HISS predicts that the neutral point defect V_{Au} (site 2 of 5) in Au7AgIn6Sn2 in No. 25 (simulation box of 32 atoms) has a density of states within about 0.4 eV of the Fermi energy of 0.275 states/eV per atom.
r²SCAN+SOC predicts that Ta substituting for Sc in ScPt2Si2 in P4/nmm (1 in 8) has a density of states within about 0.4 eV of the Fermi energy of 0.362 states/eV per atom.
GGA-PBEsol predicts that the point defect In_{Ge} (next to 1 Ni, 3 Ru and 5 Ti) in Ti2RuNiGe2 in No. 31 (1-in-8 replacement) has a density of states within about 0.4 eV of the Fermi energy of 0.708 states/eV per atom.
optB88-vdW gives the point defect Ru_{Ti} in dititanium carbide (Ti2C) in No. 141 (1-in-16 replacement) a density of states within about 0.4 eV of the Fermi energy of 0.692 states/eV per atom.
HSE12s predicts that the neutral point defect V_{Ti} (10-fold site) in Ti3Te2 in No. 139 (simulation box of 45 atoms) has a density of states within about 0.4 eV of the Fermi energy of 0.542 states/eV per atom.
HSE12s gives the neutral point defect V_{Hf} in HfTa3Si2 in No. 42 (simulation box of 36 atoms) a density of states within about 0.4 eV of the Fermi energy of 0.456 states/eV per atom.
r²SCAN predicts that CoPd3Ni4 in C2/m has a density of states within about 0.4 eV of the Fermi energy of 1.029 states/eV per atom, a spin polarization near EF of -71.77 % and a maximum site-projected spin moment of 2.192 Bohr magnetons.
HISS predicts that vanadium replacing Au in fluorite-type AuIn2 (1-in-8 replacement) has a density of states within about 0.4 eV of the Fermi energy of 0.299 states/eV per atom, a spin polarization near EF of 11.58 %, a total magnetic moment per cell of 3.822 Bohr magnetons and a maximum site-projected spin moment of 3.184 Bohr magnetons.
GGA-PBEsol gives the point defect Cr_{Fe} (site 4 of 5) in MnFe5CoNi5 in No. 99 (Cr doping level: 10%) (remark: doubtful) a density of states within about 0.4 eV of the Fermi energy of 0.952 states/eV per atom, a spin polarization near EF of -18.66 %, a total magnetic moment per cell of 26.16 Bohr magnetons and a maximum site-projected spin moment of 2.598 Bohr magnetons.
LAK gives the point defect H_{O} in pyrite-type iridium oxide (H doping level: 12.5%) a density of states within about 0.4 eV of the Fermi energy of 0.490 states/eV per atom.
r²SCAN gives the neutral point defect N_{i} in Y3GeC in No. 63 (simulation box of 30 atoms) a density of states within about 0.4 eV of the Fermi energy of 0.528 states/eV per atom.
rev-vdW-DF2 predicts that the neutral point defect V_{N} in Zr3N in No. 167 (simulation box of 32 atoms) has a density of states within about 0.4 eV of the Fermi energy of 0.834 states/eV per atom.
r²SCAN+SOC gives Ca2Mg3La in No. 123 a density of states within about 0.4 eV of the Fermi energy of 0.917 states/eV per atom.
HSE predicts that the neutral point defect V_{As} in La6As2P3S in No. 12 (simulation box of 36 atoms) has a density of states within about 0.4 eV of the Fermi energy of 0.283 states/eV per atom.
r²SCAN+rVV10 gives Fe substituting for Pt (next to 5 Se and 1 Te) in Ti2Pt2Se7Te in Pm (1 in 4) a density of states within about 0.4 eV of the Fermi energy of 0.376 states/eV per atom, a spin polarization near EF of -5.31 %, a total magnetic moment per cell of 1.929 Bohr magnetons and a maximum site-projected spin moment of 2.155 Bohr magnetons.
HSE predicts that the neutral point defect Vac_{Al} in NbVAl2 in No. 123 (simulation box of 32 atoms) has a density of states within about 0.4 eV of the Fermi energy of 0.490 states/eV per atom.
MS-B86bl predicts that Na2AgPbCl6 in No. 146 has a density of states within about 0.4 eV of the Fermi energy of 0.274 states/eV per atom.
r²SCAN gives the neutral point defect Y_{i} in La2YGaN in No. 123 (simulation box of 30 atoms) a density of states within about 0.4 eV of the Fermi energy of 0.509 states/eV per atom.
MGGAC predicts that Fe5AgGe2 in No. 160 (near pair) has a density of states within about 0.4 eV of the Fermi energy of 0.623 states/eV per atom, a spin polarization near EF of -52.85 %, a total magnetic moment per cell of 27.11 Bohr magnetons and a maximum site-projected spin moment of 2.884 Bohr magnetons.
r²SCAN gives the point defect Mn_{Fe} in delta-FeAl3Si2 in No. 60 (1-in-4 replacement) a density of states within about 0.4 eV of the Fermi energy of 0.266 states/eV per atom.
r²SCAN predicts that Ti3In2Se6 in No. 12 has a density of states within about 0.4 eV of the Fermi energy of 0.633 states/eV per atom.
HSE predicts that the neutral point defect V_{Au} in Ca2AuAg in No. 225 (simulation box of 32 atoms) has a density of states within about 0.4 eV of the Fermi energy of 0.562 states/eV per atom.
r²SCAN predicts that the point defect Ni_{Ir} (next to 6 Gd and 3 In) in GdIrIn in No. 157 (1-in-9 replacement) has a density of states within about 0.4 eV of the Fermi energy of 0.638 states/eV per atom, a spin polarization near EF of 9.02 %, a total magnetic moment per cell of 65.19 Bohr magnetons and a maximum site-projected spin moment of 7.146 Bohr magnetons.
HSE gives V7Sn in I4/mmm a density of states within about 0.4 eV of the Fermi energy of 0.758 states/eV per atom.
LDA gives the point defect Hf_{Ca} in CaScSn6 in No. 123 (1-in-4 replacement) a density of states within about 0.4 eV of the Fermi energy of 0.518 states/eV per atom.
HSE predicts that the point defect Na_{Mn} (next to 3 Al and 9 Mn) in gamma2-Mn5Al8 (1-in-10 replacement) has a density of states within about 0.4 eV of the Fermi energy of 0.398 states/eV per atom, a spin polarization near EF of -26.88 % and a maximum site-projected spin moment of 4.037 Bohr magnetons.
GGA-PBEsol gives the point defect Zr_{Ba} (14-fold site) in Ba2Mg3Si4 in No. 2 (1-in-8 replacement) a density of states within about 0.4 eV of the Fermi energy of 0.365 states/eV per atom.
r²SCAN predicts that Sn substituting for In in Au3In3Sb in R-3 (1 in 12) has a density of states within about 0.4 eV of the Fermi energy of 0.355 states/eV per atom.
HSE predicts that NaBaNb2O6 in No. 123 has a density of states within about 0.4 eV of the Fermi energy of 0.158 states/eV per atom, an isotropic shear modulus μ (Hill approximation) of 110.9 GPa, a VRH Young's modulus of 280.1 GPa, a C11 of 340.0 GPa, a C12 of 155.0 GPa and a C13 of 98.25 GPa.
HSE gives the neutral point defect Si_{Pt} (site 1 of 2) in ScHfPt4Si2 in No. 38 (simulation box of 32 atoms) a density of states within about 0.4 eV of the Fermi energy of 0.256 states/eV per atom.
GGA-PBEsol gives Si substituting for Ga in V2Ni9Ga in P4/mmm (1 in 4) a density of states within about 0.4 eV of the Fermi energy of 1.032 states/eV per atom, a spin polarization near EF of 9.90 % and a maximum site-projected spin moment of 0.209 Bohr magnetons.
rMS-RPBEl gives the point defect Ru_{Ta} (13-fold site) in Ta2Se in No. 129 (1-in-16 replacement) a density of states within about 0.4 eV of the Fermi energy of 0.548 states/eV per atom.